Rb2AgScF6 (Fm-3m), gap: HSE06, wavelength: 193, thickness: 500 | r²SCAN with independent particles and HSE06's gap, where absorption reaches 1 per μm (remark: by direct transitions alone, 0.96 eV above the indirect gap) | photon energy at which absorption reaches 1 per μm: 6.18 eV